DFT results

formula; system; theory; remark; interaction energy (1.2 Å apart) [eV]; interaction energy (1.3 Å apart) [eV]; interaction energy (1.4 Å apart) [eV]; interaction energy (1.5 Å apart) [eV]; interaction energy (1.6 Å apart) [eV]; interaction energy (1.8 Å apart) [eV]
an isolated pair of neutral Cs and Lu atoms; lowest electronic state found, relative to the separate atoms; scalar-relativistic CCSD(T); not checked against measurements; 137.9; 95.71; 66.73; 46.78; 33.36; 17.36